Computed values

| formula | case | method | remark | ferroelectric switching barrier [meV per formula unit] | energy difference between the reversed and initial states at fixed dopant positions [meV per formula unit] |
|---|---|---|---|---|---|
| Gd-doped wurtzite AlN with Gd on 16.7% of cation sites | (0001)-oriented film at 0% epitaxial strain, biaxial, one Al40Gd8N48 special quasirandom structure, uniform switching through the hexagonal layered (h-BN-type) phase | r²SCAN | not checked against measurements | 430.0 | 7.0 |